{"compound": "δ-Al₃Pd₂", "system": "vanadium atom occupying an Al lattice site (6-fold site), sublattice concentration 1/18", "method": "DFT (PBEsol)", "remark": "doubtful", "total magnetic moment per cell [μ_B]": 2.119}